First-principles data

Within HSE06 on r2SCAN geometries, an O atom (bonded to 1 In, 1 Ga and 1 Zn; 3.08 Å from the defect) at an O vacancy holding one H (charge +1; as H on metal; the missing O was bonded to 2 In and 1 Ga; nearest metals Ga at 1.9 Å, In at 2.3 Å, In at 2.6 Å, Zn at 2.8 Å and In at 3.1 Å) in melt-quenched amorphous InGaZnO₄ (quench rate 270 K/ps) (remark: such values missed their lab check; a learned potential made the glass) is found to have a ¹⁷O C_Q of 5.10 MHz.